formula  system  method  remark  onset of the O K-edge absorption (where the cross-section reaches 0.25 Mb) [eV]  centroid of the O K-edge absorption (over 528 to 548 eV) [eV]  peak energy of the O K-edge absorption (the only peak) [eV]
amorphous InGaZnO4 of low density (5.24 g/cm³)  mean spectrum of 8 random O atoms, defect-free, quenched sample 3, 1 eV broadening, energy scale calibrated to ZnO's measured peak  r2SCAN with half a core hole  such values missed their lab check; a learned potential made the glass  531.98  538.82  537.9